Computed values

1. densified glassy SiO$_{2}$, one HCl molecule, most stable site in a single supercell, center 2.38 Å from the nearest unperturbed host atom, shortest guest–host distance d(H–O) = 1.89 Å: r²SCAN+rVV10 (remark: not checked against measurements; the glass is a bond-switching model; for the intact gas, which may also react with the glass) solution energy (relative to the free gas, negative if bound) 0.24 eV, ZPE term in the dissolution energy 0.07 eV
2. O_i in amorphous InGaZnO$_{4}$, averaged over sites: r2SCAN (remark: a learned potential made the glass; not checked against measurements, and a related check on crystals missed) (0/2−) transition level above the valence band 0.53 eV
3. reaction Ru(dmbd)* → Ru(CH3C(CH2)C(CH2)CH2)* + H* on Ru/Si-terminated CsCl-type RuSi(110), dmbd: 2,3-dimethylbutadiene: rev-vdW-DF2 (remark: this method puts whole depositions too far uphill) energy change of the surface reaction, each species adsorbed on its own 0.38 eV
4. cubic Ru$_{3}$Sn$_{7}$ (space group Im-3m), structure optimized with r2SCAN: LAK Sharvin conductance per unit area through the (001) plane 0.291 ×10¹⁵ S/m², Sharvin conductance per unit area through the (110) plane 0.286 ×10¹⁵ S/m², Sharvin conductance per unit area through the (111) plane 0.289 ×10¹⁵ S/m²
5. Si(CH$_{3}$)$_{3}$(OC(CH$_{3}$)(CHC(CH$_{3}$)(O)))* → Si(CH$_{3}$)$_{2}$(OC(CH$_{3}$)(CHC(CH$_{3}$)(O)))* + CH$_{3}$* on the Ir(111) surface: rev-vdW-DF2 silicon-carbon distance in the activated complex (bond being broken) 2.02 Å, modulus of the imaginary harmonic frequency of the transition structure on a rigid slab 214 cm-1, net atomic Bader charges summed over the adsorbate in the transition state -0.28 e, ΔZPE‡ (forward) -0.07 eV
6. alpha-Rh$_{2}$As, (001) single crystal, in-plane transport perpendicular to [110], fully diffuse surface scattering (p = 0): r²SCAN + a Boltzmann size-effect model (remark: not checked against measurements; its bulk resistivity comes from a calculation that missed its lab check) resistivity of a 5 nm wide square wire at 295 K 25.9 μΩ-cm, resistivity of a 10 nm wide square wire at 295 K 15.0 μΩ-cm, resistivity of a 20 nm wide square wire at 295 K 9.54 μΩ-cm
7. gas-phase dissociation Ir(MeCp)(C2H4)⁻ → Ir(C2H4) + MeCp⁻: ωB97M-V//ωB97X-D3(BJ) (remark: not checked against measurements) dissociation energy D_0 3.11 eV
8. AgNbO$_{3}$ crystallized in a perovskite lattice, P21/c, cell relaxed at zero pressure, pseudocubic frame with a ≤ b ≤ c: PBEsol (remark: the same calculation in PBEsol on the r2SCAN+rVV10 structure missed its lab check) a-axis high-frequency permittivity ε$_{∞}$ 7.47, b-axis optical permittivity 7.47, high-frequency relative permittivity parallel to the c axis 7.01
9. short-circuited Au(111)/HfO$_{2}$(001)/Au(111) capacitor with a polar Pca2_1 film, 8 cation monolayers, single-domain state, abrupt contacts to face-centred cubic Au strained onto the film, P defined relative to centrosymmetric cubic fluorite: LDA on r²SCAN+rVV10 geometries (remark: the same calculation in HSE06 missed its lab check; an electrode reconstructed) n-type Schottky barrier with polarisation pointing away from the interface 2.75 eV, n-type Schottky barrier with polarisation pointing towards the interface 2.72 eV, hole barrier height for polarization directed away from the interface 1.60 eV, φ$_{Bp}$ at the interface where P points from the film into the electrode 1.63 eV
10. rutile tin(IV) oxide (space group P4$_{2}$/mnm), P at the Sn position, +1 charge state, 1 × 10²⁰ defects per cm³, excluding scattering by free carriers, isotropic average: r²SCAN + T-matrix and Boltzmann transport (remark: this method missed its lab check on dopants that give free carriers; the defect's scattering is probably a little low) κ$_{lat}$ at 300 K with the defect modeled as a pure force-constant perturbation 36.7 W/mK
11. gas-phase reaction InCp + NH3 → In(NH2) + CpH: transition-state theory on ωB97M(2)//PBE0-D3(BJ) (remark: not checked against measurements; the saddle lies below the separated products; the barrier from the reactants' complex may be much higher) log10 of the pseudo-first-order rate coefficient (s⁻¹) at 200 °C under 100 Pa of the co-reactant -10.1, log10 of the pseudo-first-order rate coefficient (s⁻¹) at 300 °C under 100 Pa of the co-reactant -7.8, log10 of the pseudo-first-order rate coefficient (s⁻¹) at 400 °C under 100 Pa of the co-reactant -6.2
12. orthorhombic Cu$_{3}$Al (space group Pmmn), Al–vacancy pair on the Cu sublattice, a < b setting: RPBE (remark: the same calculation in r2SCAN missed its lab check on diffusion in compounds; a lower path may exist) activation energy for migration along [001] 0.74 eV, activation energy for diffusion along c (formation + migration), stoichiometric crystal at 300 °C 1.90 eV, c-direction migration barrier E$_{m}$ (reference: lowest metastable intermediate on the path) 0.67 eV